Compound; Symmetry; Case; Method; Remark; Result; experiment
V3Sb; No. 223; on the lattice of Nb3Sb; LAK; -; computed band gap Eg 0.00 eV; unstrained V3Sb (A15, Pm-3n): band gap 0 eV (a metal, no gap)
In2Al5P3As4; No. 160; -; PET-OMat-S (machine-learned potential); -; "elastic modulus C44 32.25 GPa; Hill-averaged Poisson ratio 0.265; Vickers hardness predicted by an empirical model 5.540 GPa; longitudinal sound speed in the polycrystalline material 5.526 km s⁻¹; polycrystalline transverse sound velocity 3.126 km s⁻¹; elastic-constant Debye temperature TD 359.2 K"; -
LaRhH6; No. 166; -; HSE06 hybrid DFT; -; computed band gap Eg 2.68 eV; -
ScNiGa; No. 189; +3% uniaxial strain along [1-100], other dimensions held; DFT (PBEsol); -; uniaxial tensile stress (negative in compression) 5.092 GPa; -
Lu3C2; P-3m1; on the lattice of Sc3C2; PET-MAD-S 1.6 (machine-learned potential); doubtful: it relaxed to a cell whose proportions differ from the given one's by over 8%; compression modulus 123 GPa; -
PdCo3SiGe3; Cm; -2.4% biaxial strain in the (100) plane, other dimensions held; DFT (PBEsol); -; "DOS within ~0.2 eV of EF 0.484 states/eV per atom; E_strain 19.45 meV atom⁻¹; average in-plane normal stress (+ tensile, − compressive) -10.51 GPa"; -
Ni3Li; No. 25; -; DFT-LDA; -; elastic-constant Debye temperature TD 468.4 K; -
In4B3P7; No. 44; at 6 GPa; HSE06 hybrid DFT; -; computed band gap Eg 0.98 eV; -
LiH3O2; No. 12; -0.75% biaxial strain in the (001) plane; r²SCAN+D4; -; computed band gap Eg 5.63 eV; -
Rb2MgIBr3; No. 71; at 1.5 GPa; HSE06 hybrid DFT; -; V/N 35.3 Å3/atom; -
La3Ag3Sb4; I-43d; -; PET-OMat-S (machine-learned potential); -; V/N 26.9 Å3/atom; -
Fe2Co2Si; No. 166; on the lattice of Fe2Co2Al; r2SCAN meta-GGA; -; computed band gap Eg 0.00 eV; -
Lu2ScAlO6; No. 12; -; HSE06 hybrid DFT; -; "a-axis lattice constant 9.278 Å; cell length b 5.366 Å; c lattice constant 5.309 Å; D_calc 7.763 g/cm3; mean distance to the closest neighbouring atom 1.975 Å; angle β between the conventional lattice vectors a and c 123.1 deg"; -
Au3AsSSe3; No. 8; -; DFT (PBEsol); -; average Au-site bond length (4 nearest neighbors) 2.519 Å; -
Ba2Ag3Se2P2; No. 139; -; vdW-DF3-opt2; doubtful: it includes the strain energy of another functional's geometry; formation energy -0.58 eV per atom; -
KAgHgS2; C2/m; -; SevenNet-l3i5 (machine-learned potential); -; formation energy -0.49 eV per atom; -
LuNi3Si2; No. 191; +1% biaxial strain in the (0001) plane; r2SCAN meta-GGA; -; "DOS within ~0.2 eV of EF 0.588 states/eV per atom; E_strain 2.330 meV atom⁻¹; average in-plane normal stress (+ tensile, − compressive) 2.892 GPa"; -
C4Cl3CoO4Ge; No. 146; -; HISS; -; computed band gap Eg 5.39 eV; -
C14H22CuN4; No. 2; at 1 GPa; optB88-vdW+U; -; net magnetization 0.02 μB/atom; -
InAlS3; Pm-3m; -; SevenNet-0 (machine-learned potential); -; V/N 20.8 Å3/atom; -
YIn5AlN7; No. 160; -; GW (G₀W₀@PBEsol); -; computed band gap Eg 1.19 eV; -
HfO2; No. 137; +1.5% shear strain between [001] and [110]; HSE06 hybrid DFT; -; computed band gap Eg 6.37 eV; HfO2 (phase not stated): band gap 6.0 eV (gate dielectric)
Sr2CuO2ClBr; No. 107; -; AM05; -; DOS within ~0.2 eV of EF 0.135 states/eV per atom; -
Ga2Te2ClBr; No. 1; Cm order; rVV10; -; V/N 32.1 Å3/atom; -